Simulation summary

## BaMg₂SeS₂ (Immm), -1.5% uniaxial strain along [001]
HISS results
computed lowest direct band-gap energy E_dir: 3.189 eV

## Nb₂Ta₂CN₃ (P3m1), on the lattice of Nb2Mo2CN3
DFT (r2SCAN) results
basal-plane resistivity due to electron-phonon scattering at 300 K: 44.09 μΩ cm
c-axis ρ_e-ph at 300 K: 388.5 μΩ cm
EPC constant λ: 0.889
electron mean free path (EMFP) at 300 K: 2.300 nm

## ScInAl2O6 (P-3m1)
hybrid DFT (HSE06) results
ΔE_f: -2.90 eV per atom

## Cd₃HgSe₂STe (Cm)
Stillinger-Weber (force field) results
aggregate shear-wave velocity V_S: 2.058 km s⁻¹
θ_D from elastic constants: 223.8 K